DFT (PBEsol) run on tetragonal GaN2Sc [P4/mmm] (remark: doubtful: it includes the strain energy of another functional's geometry) finished: enthalpy of mixing ΔH_mix from the Fm-3m end members ScN and GaN = 94.85 meV per atom